Computed values

When GeCN2 (P2/c) is calculated with DD-r2SCANH with spin-orbit coupling, the calculated energy band gap is 3.26 eV.